DFT results

Calculations on TmAl in Pbcm with r²SCAN yield a TCR at 300 K of 0.36 % per K, an electrical resistivity at 77 K of 12 μΩ cm, a ρ_wire (8 nm, 300 K, best of three axes) of 58 μΩ cm, a current-weighted electron mean free path at 300 K of 4.0 nm, a Drude scattering time τ at 300 K of 11 fs and a κ_el at 300 K from the Wiedemann–Franz relation of 10 W m⁻¹ K⁻¹. With r²SCAN, we obtain for calcium iridium silicide (CaIrSi3) in I4mm, tetragonal a TCR at 300 K of 0.38 % per K, an electrical resistivity at 77 K of 4.3 μΩ cm, a ρ_wire (8 nm, 300 K, best of three axes) of 42 μΩ cm, a current-weighted electron mean free path at 300 K of 5.4 nm, a Drude scattering time τ at 300 K of 7.4 fs and a κ_el at 300 K from the Wiedemann–Franz relation of 22 W m⁻¹ K⁻¹. With r²SCAN, we obtain for the Nd-Mg-Ir compound Nd4MgIr in F-43m, cubic a TCR at 300 K of 0.34 % per K, an electrical resistivity at 77 K of 42 μΩ cm, a ρ_wire (8 nm, 300 K, best of three axes) of 240 μΩ cm, a current-weighted electron mean free path at 300 K of 2.3 nm, a Drude scattering time τ at 300 K of 8.2 fs and a κ_el at 300 K from the Wiedemann–Franz relation of 3.8 W m⁻¹ K⁻¹. Calculations on BaIrAl2 in Cmcm with PBEsol + SOC yield a TCR at 300 K of 0.36 % per K, an electrical resistivity at 77 K of 7.8 μΩ cm, a ρ_wire (8 nm, 300 K, best of three axes) of 46 μΩ cm, a current-weighted electron mean free path at 300 K of 5.7 nm, a Drude scattering time τ at 300 K of 11 fs and a κ_el at 300 K from the Wiedemann–Franz relation of 16 W m⁻¹ K⁻¹.